Computed values

compound & space group & method & remark & result \\
\hline
TaWV2S8 & P3m1 & HSE06+D3(BJ) & - & calculated band-gap energy 0.00 eV \\
Ca3Mg2Cu2As4 & P-3m1 & DFT-PBEsol & - & formation energy per atom -0.87 eV atom⁻¹ \\
CdHgZnSe3 & P3m1 & mBJ & - & direction-averaged hole mass mh (harmonic mean) 0.304 m₀ \\
AsSb3Se4Te2 & R3m & DFT (LDA) & doubtful: it includes the strain energy of another functional's geometry & formation energy per atom -0.13 eV atom⁻¹ \\
CuAlF4 & I-4 & DFT-PBEsol & - & lowest q = 0 optical phonon frequency ν_opt (minus sign if imaginary) -59.55 1/cm \\
In3B2P3As2 & Imm2 & MACE-MPA-0 (machine-learned potential) & without LO-TO splitting & highest optical phonon frequency at Γ 458 1/cm \\
ordered Mg0.25Cd0.75Te & P-43m & AM05 & doubtful: it includes the strain energy of another functional's geometry & alloy formation enthalpy from the F-43m parent compounds CdTe and MgTe 1.526 meV/atom \\
Na2CdZrO4 & I-4 & DFT-HSE06 & - & calculated lowest direct bandgap 4.529 eV \\